DFT results

## β-Si3N4 (P63/m), interstitial Rh, charge +1, spin 1, about S6 symmetry, nucleus: N with 3 Si at 1.76 Å and 1 Rh at 2.46 Å, 2.46 Å from the atom with the most spin, mean of 6 alike
HSE results
net p spin on the atom (in its PAW sphere): 0.039 electrons

## alpha-Al2O3, germanium dopant on an aluminum site paired with a germanium dopant on an aluminum site (Ge_Al–Ge_Al), charge -1, spin 1/2, about C1 symmetry, nucleus: O with 2 Al at 1.80 to 1.92 Å and 2 Ge at 1.90 to 2.15 Å, 1.9 Å from the atom with the most spin
HSE results
remark: this charge is never the stable one
net p spin on the atom (in its PAW sphere): 0.048 electrons

## monoclinic ZrO2 (P21/c), C on O's site next to Si on Zr's site, charge -1, spin 1/2, on the O site with 4 Zr at a mean 2.21 Å, about C1 symmetry, nucleus: O with 3 Zr at 2.03 to 2.13 Å, 2.71 Å from the atom with the most spin
HSE results
remark: this charge is never the stable one
net p spin on the atom (in its PAW sphere): 0.010 electrons

## sinoite (Si2N2O), oxygen on the nitrogen site paired with a fluorine dopant on an oxygen site (O_N–F_O), charge +1, spin 1/2, about C1 symmetry, nucleus: N with 3 Si at 1.71 to 1.75 Å, 1.71 Å from the atom with the most spin
HSE results
remark: this charge is never the stable one
net p spin on the atom (in its PAW sphere): 0.033 electrons

## cubic Y2O3, missing yttrium atom paired with a zirconium dopant on an yttrium site (v_Y–Zr_Y), charge -1, spin 1/2, on the Y site with 6 O at a mean 2.28 Å and the Y site with 6 O at a mean 2.28 Å, about C1 symmetry, nucleus: O with 3 Y at 2.15 to 2.20 Å, 3.19 Å from the atom with the most spin
HSE results
remark: this charge is never the stable one
net p spin on the atom (in its PAW sphere): 0.021 electrons

## antiferrodistortive SrTiO3, cobalt dopant on a titanium site (Co_Ti), charge 0, spin 1/2, about C1 symmetry, nucleus: O with 1 Co at 1.82 Å, 1 Ti at 2.16 Å and 4 Sr at 2.67 to 2.74 Å, 1.82 Å from the atom with the most spin
HSE results
remark: some of the distortion may be the host's own
net p spin on the atom (in its PAW sphere): 0.027 electrons

## wurtzite AlN, interstitial hydrogen paired with a boron dopant on an aluminum site (H_i–B_Al), charge 0, spin 1/2, about Cs symmetry, nucleus: N with 1 B at 1.60 Å and 3 Al at 1.92 to 1.93 Å, 1.6 Å from the atom with the most spin, mean of 2 alike
HSE results
remark: this charge is never the stable one
net p spin on the atom (in its PAW sphere): 0.017 electrons

## monoclinic HfO2 (P21/c), N on O's site next to interstitial Li, charge -1, spin 1/2, on the O site with 4 Hf at a mean 2.20 Å, about C1 symmetry, nucleus: O with 1 Li at 2.03 Å and 4 Hf at 2.14 to 2.30 Å, 3.93 Å from the atom with the most spin
HSE results
remark: this charge is never the stable one
net p spin on the atom (in its PAW sphere): 0.012 electrons

## wurtzite GaN (No. 186), lithium dopant on a gallium site paired with an iron dopant on a gallium site (Li_Ga–Fe_Ga), charge -1, spin 3, about Cs symmetry, nucleus: N with 3 Ga at 1.94 to 1.95 Å, 3.31 Å from the atom with the most spin
HSE results
remark: a state with opposed spins is lower; not HSE06's ground state
net p spin on the atom (in its PAW sphere): 0.520 electrons

## h-BN (P63/mmc), Be on B's site next to Be on B's site, at the measured lattice, charge +1, spin 3/2, about C1 symmetry, nucleus: N with 2 B at 1.46 Å and 1 Be at 1.67 Å, 2.55 Å from the atom with the most spin
HSE results
net p spin on the atom (in its PAW sphere): 0.432 electrons

## alpha-quartz GeO2, interstitial hydrogen paired with an aluminum dopant on a germanium site (H_i–Al_Ge), charge +1, spin 1/2, about C1 symmetry, nucleus: O with 1 Al at 1.70 Å and 1 Ge at 1.73 Å, 2.7 Å from the atom with the most spin
HSE results
remark: HSE06, which gave the structure, may spread the hole too far
net p spin on the atom (in its PAW sphere): 0.106 electrons

## rutile TiO2 (P42/mnm), Ir on Ti's site, charge 0, spin 1/2, about C2h symmetry, nucleus: O with 2 Ti at 1.95 to 1.97 Å and 1 Ir at 1.98 Å, 1.98 Å from the atom with the most spin, mean of 2 alike
HSE results
net p spin on the atom (in its PAW sphere): 0.046 electrons

## HfSiO4 (I41/amd), Mn on Hf's site, charge -1, spin 2, about C2v symmetry, nucleus: O with 1 Si at 1.61 Å, 1 Hf at 2.07 Å and 1 Mn at 2.22 Å, 2.22 Å from the atom with the most spin, mean of 2 alike
HSE results
net p spin on the atom (in its PAW sphere): 0.028 electrons

## hexagonal La2O3 (P-3m1), Co on La's site, charge 0, spin 2, about Cs symmetry, nucleus: O with 1 Co at 1.83 Å and 3 La at 2.54 to 2.61 Å, 1.83 Å from the atom with the most spin, mean of 2 alike
HSE results
net p spin on the atom (in its PAW sphere): 0.217 electrons

## rutile SnO2 (No. 136), sulfur dopant on an oxygen site (S_O), charge +1, spin 1/2, about C2v symmetry, nucleus: O with 3 Sn at 2.07 to 2.08 Å, 2.9 Å from the atom with the most spin, mean of 4 alike
HSE results
remark: this charge is never the stable one
net p spin on the atom (in its PAW sphere): 0.019 electrons

## bixbyite In2O3 (No. 206), technetium dopant on an indium site (Tc_In), charge +2, spin 1, on the In site with 6 O at a mean 2.19 Å, about C2 symmetry, nucleus: O with 1 Tc at 1.92 Å and 3 In at 2.31 to 2.36 Å, 1.92 Å from the atom with the most spin, mean of 2 alike
HSE results
net p spin on the atom (in its PAW sphere): 0.053 electrons

## rock-salt MgO, interstitial hydrogen paired with a fluorine dopant on an oxygen site (H_i–F_O), charge +1, spin 1/2, about C3v symmetry, nucleus: O with 1 H at 1.92 Å and 6 Mg at 2.08 to 2.16 Å, 1.92 Å from the atom with the most spin, mean of 3 alike
HSE results
remark: this charge is never the stable one
net p spin on the atom (in its PAW sphere): 0.110 electrons